tetragonal BaCrS2Br (space group P4/mmm) by HSE06 => computed band gap 0.00 eV
trigonal KGeSiH (space group P3m1) by r2SCAN with independent particles and r2SCAN's gap, at long wavelengths => long-wavelength birefringence in the independent-particle approximation 0.604, static refractive index in the independent-particle approximation 2.90